Ti2STeSe2, sheet | HSEsol (remark: doubtful: it includes the strain energy of another functional's geometry) | mixing enthalpy ΔH_mix with respect to Ti₂SSe₃ and Ti₂STe₃ in the same 2D structure -6.094 meV/atom